{"formula": "Al2AsP", "sg": "P-4m2", "case": "elements: As and P", "xc": "HSE06 hybrid DFT", "lowest As–P antisite pair formation energy [eV]": -0.03}
{"formula": "cubic perovskite BaSnO3", "experimental value": "electronic permittivity = 3.39 (cubic perovskite, single crystal)", "xc": "r2SCAN meta-GGA", "high-frequency relative permittivity": 4.35, "lowest optical phonon frequency at Γ [cm^-1]": 132, "top of the phonon spectrum at Γ with the LO–TO correction applied [cm^-1]": 710}
{"formula": "baryte (BaSO4)", "case": "(210)-oriented surface", "xc": "r2SCAN+rVV10", "specific surface energy [J/m2]": 0.54}
{"formula": "Ca2Ta2O7", "sg": "Fd-3m", "xc": "HSE06 hybrid DFT", "calculated band gap [eV]": 3.79}
{"formula": "orthorhombic SiAs2", "sg": "Pbam", "xc": "G0W0@r2SCAN", "G0W0 onset of fast impact ionisation for electrons [eV]": 4.76, "calculated G0W0 band gap used for the impact ionization rates [eV]": 1.70, "fast impact ionisation onset E_onset for holes (G₀W₀) [eV]": 4.6, "hot-electron lifetime 15 eV above the conduction band edge (G0W0) [fs]": 0.48}
{"formula": "Hf2CdC", "sg": "Cmcm, orthorhombic", "xc": "r2SCAN meta-GGA", "average volume per atom [Å³ per atom]": 17.1}
{"formula": "GaAlN2", "sg": "P3m1", "xc": "HSE06 hybrid DFT", "calculated min. direct gap [eV]": 4.21, "calculated energy gap including spin-orbit interaction [eV]": 4.20}
{"formula": "SrSn2P2", "sg": "R-3m, rhombohedral", "xc": "r2SCAN+rVV10", "phonon mean free path at which the normalized cumulative κL reaches 0.5 (BTE with r2SCAN, T = 300 K) [nm]": 36.9, "Γ_4ph/Γ_total of heat-carrying phonons at 300 K (r2SCAN, BTE) [%]": 17.1}